{"compound": "Cr single atom on a free-standing 1H-MoSe₂ monolayer with a single O-for-Se substitution in the top Se layer", "system": "saddle-point geometry for through-sheet diffusion", "method": "r2SCAN+rVV10", "shortest Cr-Mo distance [Å]": 2.40, "deformation energy of the sheet [eV]": 5.32}